Simulation summary

HSEsol run on CuZnGaS3 (space group Cm) finished: calculated VBM–CBM gap = 1.82 eV